First-principles data

According to HSE06, Mg(Zr)-V(O) in monoclinic zirconium(IV) oxide (P21/c) (charge +1, spin 1/2, on the O site with 3 Zr at a mean 2.09 Å, about C1 symmetry, nucleus: Zr with 7 O at 2.03 to 2.27 Å, 2.21 Å from the atom with the most spin) (remark: this charge is never the stable one; the isotropic part is numerically unsure by about 3 MHz; the isotropic part lacks core polarization) has a ⁹¹Zr isotropic hyperfine coupling constant of 9.25 MHz.

According to PBEsol on HSE06 geometries, F(O)-Ta(Hf) in ordered Hf0.5Zr0.5O2 (Pc) (polar orthorhombic phase, Hf and Zr in alternate (001) planes, charge -1, spin 1/2, on the O site with 2 Hf and 2 Zr at a mean 2.19 Å, about C1 symmetry, nucleus: Zr with 7 O at 2.04 to 2.31 Å, 3.17 Å from the atom with the most spin) (remark: hardly checked against measurements for such a metal; this charge is never the stable one; the isotropic part is numerically unsure by about 3 MHz; the isotropic part lacks core polarization) has a ⁹¹Zr isotropic hyperfine coupling constant of 14.6 MHz.